First-principles data

1. SrPtH4 in Immm, (001) surface, 14.0 Å film: WC electron affinity 4.23 eV
2. C6Hf5Ta, (010)-oriented film, approx. thickness: 15 Å, orientation: {110} (parent cubic basis), substitution: Ge for outermost C: HISS workfunction 5.01 eV
3. InSnI3 in R-3, neutral In vacancy, 30-atom cell: DFT-r2SCAN mean radial shift ⟨Δr⟩ of the defect's first neighbours (negative if inward) 0.043 Å, max. displacement of host atoms 0.234 Å
4. C2MoN4RuTa4 in No. 8: DFT (LDA) (remark: doubtful: it includes the strain energy of another functional's geometry) formation enthalpy -0.65 eV atom⁻¹
5. AuPtSn4 (1 0 1) in No. 123, 3.8 Å slab: AM05 (remark: doubtful) N(E) within ~0.2 eV of EF 0.605 states/eV per atom
6. HfS2Se3Sn2Te in No. 8: r2SCAN+D3(BJ) (remark: doubtful: it includes the strain energy of another functional's geometry) formation enthalpy -0.78 eV atom⁻¹
7. Ga2Po2Te2Zn in No. 5: PET-MAD-S 1.6 (machine-learned potential) Voigt–Reuss–Hill shear modulus 19.71 GPa, Hill-averaged Young's modulus 49.34 GPa, highest Gamma-point phonon wavenumber of the calculated cell 212.1 cm⁻¹, energy of mixing ΔE_mix (reference states: ZnGa2Po4 and ZnGa2Te4, both in space group Fmm2) 10.40 meV/atom, ν_VRH 0.252, longitudinal wave velocity of the polycrystalline aggregate 3.009 km s⁻¹
8. Ag3Sn (0001) in No. 194, 7.1 Å slab: DFT (LDA) (remark: doubtful: the k-mesh, or the interpolation on it, may be too coarse) N(E) within ~0.2 eV of EF 0.344 states/eV per atom
9. NbAu2Ag in R3m: DFT-PBEsol mean atomic volume 17.0 Å^3/atom
10. CoHfSi in No. 62: vdW-DF2 N(E) within ~0.4 eV of EF 0.745 states/eV per atom
11. Cu3AlTe4 in I-42m: DFT-r2SCAN formation enthalpy -0.25 eV atom⁻¹
12. CaAu2GaGe in P4/nmm, neutral Au-on-Ca antisite, 30-atom cell: DFT (LDA) N(E) within ~0.4 eV of EF 0.409 states/eV per atom